Simulation summary

We ran RPBE//rev-vdW-DF2 on the reaction Rh(acac)2* + O* → Rh(CH3C(O)CHC(CH2)O)(acac)* + OH* on Rh(100) (acac: acetylacetonate) (remark: this method puts whole depositions too far uphill) and found that its reaction energy for separately adsorbed reactants and products is -0.60 eV.
We ran optB88-vdW//rev-vdW-DF2 on the reaction Ir(cod)(Cp)* + O* → Ir(cod)* + cyclo[CH(O)CHCHCHCH]* on Ir(211) (cod: 1,5-cyclooctadiene) (remark: this method puts whole depositions too far uphill; an adsorbate's ring lies on the surface, and has nearly left its metal) and found that its reaction energy for separately adsorbed reactants and products is -0.92 eV.
We ran RPBE//rev-vdW-DF2 on the reaction Al(CH3CH(CH2)CH3)3Cl* → Al(CH3CH(CH2)CH3)2Cl* + CH3CH(CH2)CH3* on Al/Cu-terminated θ-CuAl2(101) (remark: this method puts whole depositions too far uphill) and found that its reaction energy for separately adsorbed reactants and products is -0.78 eV.
We ran r2SCAN+rVV10 on the reaction SnH2* → Sn* + H2(g) (elimination from an adsorbed fragment; the group's H leaves with one of its own H atoms) bridging the two atoms of one dimer (Si and Si) on otherwise bare Si(001)-(2×1) (2.36 nm² cell) (remark: not checked against measurements) and found that its energy of reaction to the separated products is 0.18 eV.